Simulation summary

formula, system, method, lowest optical phonon at the zone centre (negative if imaginary) [cm⁻¹]
α-Ga, "under biaxial strain of -3.6% in the (001) plane, other dimensions fixed", PBEsol, 92.08